First-principles data

Crystal & Space group & Method & Remark & Result \\
\hline
Mg$_{3}$TiRh$_{4}$ & #123 & r²SCAN & - & phonon-limited resistivity at 300 K 6 μΩ cm \\
HfCuGe & #187 & GGA-PBEsol & doubtful: it relaxed to a cell whose proportions differ from the given one's by over 8% & volume 16 Å³ per atom \\